compound; symmetry; system; lab value; functional; remark; result
monoclinic YGaAl2N4; Pm, No. 6; neutral vacant N site (next to 1 Al, 2 Ga and 1 Y), 32-site supercell, all Δμ = 0 relative to the elemental phases; -; MACE-MPA-0 (machine-learned potential); -; defect formation energy 2.57 eV
HCoOCl; P63mc; (11-20) surface, 6.6 Å film; -; SevenNet-0 (machine-learned potential); -; surface energy 0.27 J/m2
hexagonal Ba5Ca; P-62m, No. 189; -; -; DFT (PBEsol); -; volume 54.4 Å³/atom
cubic Cr2Pt6B(111) surface; Fm-3m, No. 225; slab thickness = 18.4 Å; -; MS-PBEl; doubtful: it includes the strain energy of another functional's geometry; surface energy 1.71 J/m2
hexagonal Ca3AuIn3Ge2; P-62m, No. 189; -; -; optB86b-vdW; doubtful: it includes the strain energy of another functional's geometry; energy of formation -0.63 eV/atom
orthorhombic Mo4NiCuAl10; Pmmm, No. 47; neutral vacant Mo site (site 1 of 3), 32-site supercell, all Δμ = 0 relative to the elemental phases; -; PET-OMat-S (machine-learned potential); -; defect formation energy 1.64 eV
fcc neptunium dihydride(111) surface; -; slab thickness = 14.8 Å; -; rVV10; not the ground state; work function 3.43 eV
orthorhombic Ba2Pt3CuGe4; C222, No. 21; Al-for-Pt substitution (4-fold site), sublattice concentration 1/9; -; HSE06 hybrid DFT; -; density of states within about 0.4 eV of the Fermi level 0.378 states/eV per atom
Al4P3N; Pm-3m; -; -; PET-OMAD-S (machine-learned potential); -; energy of formation -0.23 eV/atom
tetragonal LaRhSiN(100) surface; P4/nmm, No. 129; slab thickness = 7.9 Å; -; r2SCAN meta-GGA; -; work function 3.17 eV
Ti3Nb3Ge2Si; P31m; -; -; HSE06 hybrid DFT; -; density of states within about 0.4 eV of the Fermi level 0.542 states/eV per atom
trigonal Mg2Ag3In(11-20) surface; P-3m1, No. 164; slab thickness = 7.0 Å; -; DFT-LDA; doubtful: it includes the strain energy of another functional's geometry; surface energy 0.97 J/m2
monoclinic ordered Sc0.875Ga0.125N; C2/m, No. 12; C-for-N substitution (site 2 of 4), sublattice concentration 1/24; -; r2SCAN+rVV10; -; substitution energy 4.25 eV
Hf2STe3; C2/m; sheet, 3 layers; -; r2SCAN+D3(BJ); -; "mean distance to the nearest neighbour 2.698 Å; height between the outermost atoms 17.82 Å; mean spacing of the layers 6.995 Å"
trigonal CoSn8; P31m, No. 157; neutral Sn interstitial, supercell of 27 atoms; -; DFT (PBEsol); -; density of states within about 0.4 eV of the Fermi level 0.462 states/eV per atom
rhombohedral KClF2(11-20) surface; R-3m, No. 166; slab thickness = 13.0 Å; -; HSE06 hybrid DFT; -; calculated band gap 5.21 eV
trigonal In5AlP2As4; P3m1, No. 156; -; -; MACE-MPA-0 (machine-learned potential); -; energy of formation -0.27 eV/atom
tetragonal CuHf2Bi3; P-4m2, No. 115; Sb-for-Bi substitution (8-fold site), sublattice concentration 1/12; -; DFT-LDA; doubtful: it includes the strain energy of another functional's geometry; substitution energy -0.68 eV
C54 titanium disilicide; Fddd, No. 70; Bi-for-Ti substitution, sublattice concentration 1/12; -; r2SCAN meta-GGA; -; "lattice constant a 4.794 Å; lattice constant b 8.374 Å; lattice constant c 8.702 Å; mean distance from the doped site to its 10 nearest neighbours 2.932 Å; change in volume per atom 4.294 %"
cubic Cs2VF6; Fm-3m, No. 225; -; a = 9.03 Å (K2PtCl6 type); r2SCAN meta-GGA; -; lattice constant a 8.979 Å
HfPtNiZn; F-43m; neutral Zn-on-Pt antisite, 32-atom cell, from the pure elements; -; DFT (PBEsol); -; defect formation energy 1.48 eV
monoclinic calcium metaniobate; C2/m, No. 12; -; -; r2SCAN meta-GGA; -; mean electron mass 1.22 m_e
tetragonal barium tungstate; -; -; -; DFT (PBEsol); -; "elastic constant C44 26.74 GPa; Poisson's ratio (Hill average) 0.325; longitudinal speed of sound in a polycrystal 3.863 km/s; transverse speed of sound in a polycrystal 1.969 km/s; elastic Debye temperature 258.2 K"
MgCd5Te6; P-4m2; Sb substituting for Te (site 1 of 3), 1 in 12; -; DFT (PBEsol); -; "calculated widest gap near the Fermi level 0.686 eV; calculated gap between filled and empty levels 0.000 eV"